{"formula": "AuO", "sg": "P42/mmc", "xc": "DFT-r2SCAN", "theoretical band gap [eV]": 0.00}
{"formula": "α-GeTe", "sg": "R3m", "xc": "DFT-HSE06", "theoretical band gap [eV]": 0.63, "experimental value": "optical gap 0.8 eV (crystalline, approximate absorption edge, probably Burstein-shifted above the true gap)"}